Calculations on Sn4SeSTe2 [Pm] with r²SCAN yield an electron effective mass of 0.31 m0.

Calculations on Bi2Sr2O2Te3 [C2/m] with vdW-DF2 yield an electron effective mass of 0.34 m0.

Calculations on spinel Sn3N4 [Fd-3m] with GLLB-SC yield an electron effective mass of 0.13 m0.

With r2SCAN+D3(BJ), we obtain for Hg2Cd3Te5 [Imm2] an electron effective mass of 0.04 m0.